According to r²SCAN on HSE06 geometries, Al on Ga's site next to Fe on Ga's site in beta-Ga2O3 (space group C2/m) (charge +1, spin 2, on the Ga site with 6 O at a mean 2.00 Å and the Ga site with 6 O at a mean 2.00 Å, about C1 symmetry, nucleus: Fe with 6 O at 1.86 to 2.18 Å, part of the defect and with the most spin) (remark: transition-metal guests' couplings missed their lab check; the ground state is unsure; the orbital term is left out, and may be large) has an isotropic component of the ⁵⁷Fe A tensor of -13.5 MHz and a ⁵⁷Fe dipolar hyperfine parameter A_dip (A∥ = A_iso + 2A_dip) of 3.66 MHz.